Computed values

PbSnO₂ (P4/nmm), biaxially strained by +1.6% in the (001) plane by DFT-PBE → calculated widest gap near the Fermi level 0.920 eV, calculated gap between filled and empty levels 0.920 eV
Ag (R-3m), (0001) surface, 4.7 Å film by PET-OMat-S (machine-learned potential) → surface energy 0.70 J/m2; vs experiment: Ag (Fm-3m): mean surface energy = 1.14 J/m² (crystal-vapor)